tetragonal LaMg₃In₄ (P4/mmm, #123) | r²SCAN | electrons per atom (filled shells, La 5d) 2.7 | band centre from the Fermi level (filled shells, La 5d) -2.09 eV | electrons per atom (filled shells, La 4f) 0.1 | band centre from the Fermi level (filled shells, La 4f) -1.11 eV | electrons per atom (filled shells, In 5s) 1.4 | band centre from the Fermi level (filled shells, In 5s) -5.43 eV
trigonal Pr₂Fe₁₂P₇ (P3, #143) | r²SCAN | electrons per atom (filled shells, Pr 5d) 2.6 | band centre from the Fermi level (filled shells, Pr 5d) -3.37 eV | electrons per atom (filled shells, Fe 3d) 6.8 | band centre from the Fermi level (filled shells, Fe 3d) -2.75 eV | electrons per atom (filled shells, P 3p) 3.9 | band centre from the Fermi level (filled shells, P 3p) -5.03 eV
trigonal AcSnSbO₆ (P-31c, #163) | r²SCAN | electrons per atom (filled shells, O 2p) 5.0 | band centre from the valence band top (filled shells, O 2p) -1.75 eV
rhombohedral La₃Rh₈Bi (R3m, #160) | r²SCAN | electrons per atom (filled shells, La 5d) 2.2 | band centre from the Fermi level (filled shells, La 5d) -2.61 eV | electrons per atom (filled shells, La 4f) 0.2 | band centre from the Fermi level (filled shells, La 4f) -1.74 eV | electrons per atom (filled shells, Rh 4d) 8.3 | band centre from the Fermi level (filled shells, Rh 4d) -2.27 eV
monoclinic Mn₅Pd₆In (P2/m, #10) | r²SCAN | electrons per atom (filled shells, Mn 3d) 5.4 | band centre from the Fermi level (filled shells, Mn 3d) -3.94 eV | electrons per atom (filled shells, Pd 4d) 9.4 | band centre from the Fermi level (filled shells, Pd 4d) -3.77 eV | electrons per atom (filled shells, In 5s) 1.2 | band centre from the Fermi level (filled shells, In 5s) -6.78 eV
monoclinic CaNiAs₂O₇ (P2₁/c, #14) | r2SCAN+U | electrons per atom (filled shells, O 2p) 5.1 | band centre from the valence band top (filled shells, O 2p) -2.63 eV
Zr5Ge3N (P63/mcm) | r²SCAN | electrons per atom (filled shells, Zr 4d) 3.0 | band centre from the Fermi level (filled shells, Zr 4d) -2.30 eV | electrons per atom (filled shells, Ge 4s) 1.3 | band centre from the Fermi level (filled shells, Ge 4s) -8.95 eV | electrons per atom (filled shells, Ge 4p) 3.0 | band centre from the Fermi level (filled shells, Ge 4p) -2.80 eV
TlSe-type TlInS2 (I4/mcm) | r2SCAN+rVV10 | electrons per atom (filled shells, Tl 6s) 1.8 | band centre from the valence band top (filled shells, Tl 6s) -4.44 eV | electrons per atom (filled shells, Tl 6p) 0.9 | electrons per atom (filled shells, In 5s) 0.9 | band centre from the valence band top (filled shells, In 5s) -6.42 eV | electrons per atom (filled shells, In 5p) 1.5
CrNi5Pt2 (Pbam) | r²SCAN | electrons per atom (filled shells, Cr 3d) 5.0 | band centre from the Fermi level (filled shells, Cr 3d) -2.53 eV | electrons per atom (filled shells, Ni 3d) 8.8 | band centre from the Fermi level (filled shells, Ni 3d) -2.08 eV | electrons per atom (filled shells, Pt 5d) 9.0 | band centre from the Fermi level (filled shells, Pt 5d) -4.13 eV
monoclinic Rb₃Li₂VF₉ (C2/m, #12) | r2SCAN+U | electrons per atom (filled shells, Rb 4p) 6.0 | band centre from the valence band top (filled shells, Rb 4p) -8.46 eV | electrons per atom (filled shells, V 3d) 2.7 | band centre from the valence band top (filled shells, V 3d) -4.16 eV | electrons per atom (filled shells, F 2p) 5.7 | band centre from the valence band top (filled shells, F 2p) -3.25 eV
cubic ordered Mg₀.₅Zn₀.₅Rh (Fm-3m, #225) | r²SCAN | electrons per atom (filled shells, Rh 4d) 8.8 | band centre from the Fermi level (filled shells, Rh 4d) -1.80 eV | electrons per atom (filled shells, Zn 3d) 10 | band centre from the Fermi level (filled shells, Zn 3d) -6.56 eV
tetragonal Y₅PtTe₄ (I4/mmm, #139) | r2SCAN+rVV10 | electrons per atom (filled shells, Y 4d) 2.1 | band centre from the Fermi level (filled shells, Y 4d) -3.00 eV | electrons per atom (filled shells, Pt 5d) 9.0 | band centre from the Fermi level (filled shells, Pt 5d) -3.66 eV | electrons per atom (filled shells, Te 5s) 1.6 | band centre from the Fermi level (filled shells, Te 5s) -12.53 eV